Computed values

Calculations on dinickel silicide (space group P4/nmm, no. 129) with PBEsol yield a direction-averaged Drude plasma frequency of 3.243 eV, an ωp (basal plane) of 3.364 eV, a bare c-axis plasma frequency ωp,c of 2.986 eV, a directionally averaged resistivity–mean free path product of 25.42 10⁻¹⁶ Ω m², a ρλ figure of merit for basal-plane transport of 22.95 10⁻¹⁶ Ω m² and a c-axis resistivity–mean free path product of 32.38 10⁻¹⁶ Ω m². Measurements on Ni2Si (Pnma) find a plasma energy of 2.4 eV (optical).

Calculations on Zr2V3Al (space group R-3m) with r2SCAN (remark: doubtful) yield a direction-averaged Drude plasma frequency of 3.888 eV, a bare c-axis plasma frequency ωp,c of 3.784 eV and a c-axis resistivity–mean free path product of 9.120 10⁻¹⁶ Ω m².

With PBEsol, we obtain for GaAl2N2P (space group P3m1) (-1.5% uniaxial strain along [11-20]) (remark: doubtful) a direction-averaged Drude plasma frequency of 2.428 eV.

Calculations on Zn2C (space group P63/mmc, no. 194) with PBEsol yield a direction-averaged Drude plasma frequency of 5.931 eV, an ωp (basal plane) of 5.811 eV, a bare c-axis plasma frequency ωp,c of 6.165 eV, a directionally averaged resistivity–mean free path product of 10.43 10⁻¹⁶ Ω m², a ρλ figure of merit for basal-plane transport of 10.50 10⁻¹⁶ Ω m² and a c-axis resistivity–mean free path product of 10.28 10⁻¹⁶ Ω m².

With r2SCAN, we obtain for CaZrPt2 (space group P4/mmm, no. 123) a direction-averaged Drude plasma frequency of 5.176 eV, an ωp (basal plane) of 5.423 eV, a bare c-axis plasma frequency ωp,c of 4.641 eV, a directionally averaged resistivity–mean free path product of 12.05 10⁻¹⁶ Ω m², a ρλ figure of merit for basal-plane transport of 11.77 10⁻¹⁶ Ω m² and a c-axis resistivity–mean free path product of 12.68 10⁻¹⁶ Ω m².

Calculations on BaSrPd2Zn2 (space group P-3m1, no. 164) with r2SCAN yield a direction-averaged Drude plasma frequency of 4.400 eV, an ωp (basal plane) of 5.082 eV, a bare c-axis plasma frequency ωp,c of 2.537 eV, a directionally averaged resistivity–mean free path product of 18.41 10⁻¹⁶ Ω m², a ρλ figure of merit for basal-plane transport of 14.17 10⁻¹⁶ Ω m² and a c-axis resistivity–mean free path product of 45.88 10⁻¹⁶ Ω m².

Calculations on Ti2PtAu (space group P4/mmm) (on the lattice of Ti2PtPd) with r2SCAN (remark: doubtful) yield a direction-averaged Drude plasma frequency of 5.587 eV, an ωp (basal plane) of 5.349 eV, a bare c-axis plasma frequency ωp,c of 6.035 eV, a directionally averaged resistivity–mean free path product of 8.119 10⁻¹⁶ Ω m², a ρλ figure of merit for basal-plane transport of 8.411 10⁻¹⁶ Ω m² and a c-axis resistivity–mean free path product of 7.593 10⁻¹⁶ Ω m².

With PBEsol, we obtain for Ca3ZnO (space group Pm-3m, no. 221) a direction-averaged Drude plasma frequency of 3.659 eV, a directionally averaged resistivity–mean free path product of 16.66 10⁻¹⁶ Ω m², a Poisson's ratio (Voigt–Reuss–Hill average) of 0.224, an aggregate compressional wave velocity VP of 5.603 km/s, a transverse acoustic velocity vT in polycrystalline form of 3.340 km/s and an elastic Debye temperature θD of 395.0 K.

Calculations on CuZrGe (space group I4/mmm, no. 139) (on the lattice of CuTiGe) with PBEsol (remark: doubtful) yield a direction-averaged Drude plasma frequency of 4.372 eV, an ωp (basal plane) of 4.503 eV, a bare c-axis plasma frequency ωp,c of 4.097 eV and a c-axis resistivity–mean free path product of 18.34 10⁻¹⁶ Ω m².

With PBEsol, we obtain for TaNi4Cu (space group F-43m, no. 216) a direction-averaged Drude plasma frequency of 3.007 eV, a directionally averaged resistivity–mean free path product of 14.19 10⁻¹⁶ Ω m², a Poisson's ratio (Voigt–Reuss–Hill average) of 0.299, an aggregate compressional wave velocity VP of 5.789 km/s, a transverse acoustic velocity vT in polycrystalline form of 3.102 km/s and an elastic Debye temperature θD of 455.2 K.

With PBEsol, we obtain for MgYIr4 (space group F-43m, no. 216) a direction-averaged Drude plasma frequency of 3.410 eV, a directionally averaged resistivity–mean free path product of 13.29 10⁻¹⁶ Ω m², a Poisson's ratio (Voigt–Reuss–Hill average) of 0.353, an aggregate compressional wave velocity VP of 4.626 km/s, a transverse acoustic velocity vT in polycrystalline form of 2.205 km/s and an elastic Debye temperature θD of 287.8 K.

With r2SCAN, we obtain for BaSrZn2SiGa (space group P3m1, no. 156) (on the lattice of BaSrZn2SiSn) (remark: doubtful) a direction-averaged Drude plasma frequency of 3.186 eV, an ωp (basal plane) of 3.766 eV, a bare c-axis plasma frequency ωp,c of 1.443 eV and a c-axis resistivity–mean free path product of 58.56 10⁻¹⁶ Ω m².

Calculations on AgAl5 (space group Pmmm) with PBEsol yield a direction-averaged Drude plasma frequency of 9.440 eV and a directionally averaged resistivity–mean free path product of 6.906 10⁻¹⁶ Ω m².

With r2SCAN, we obtain for Au2InZn3 (space group P-4m2, no. 115) a direction-averaged Drude plasma frequency of 8.052 eV, an ωp (basal plane) of 8.280 eV, a bare c-axis plasma frequency ωp,c of 7.574 eV, a directionally averaged resistivity–mean free path product of 9.504 10⁻¹⁶ Ω m², a ρλ figure of merit for basal-plane transport of 9.097 10⁻¹⁶ Ω m² and a c-axis resistivity–mean free path product of 10.44 10⁻¹⁶ Ω m².

Calculations on SrAu5 (space group F-43m, no. 216) with r2SCAN yield a direction-averaged Drude plasma frequency of 4.356 eV and a directionally averaged resistivity–mean free path product of 20.99 10⁻¹⁶ Ω m².

Calculations on Sr5Mg (space group R32) with r2SCAN yield a direction-averaged Drude plasma frequency of 2.336 eV, an ωp (basal plane) of 1.898 eV, a bare c-axis plasma frequency ωp,c of 3.027 eV, a directionally averaged resistivity–mean free path product of 30.40 10⁻¹⁶ Ω m², a ρλ figure of merit for basal-plane transport of 44.11 10⁻¹⁶ Ω m² and a c-axis resistivity–mean free path product of 18.75 10⁻¹⁶ Ω m².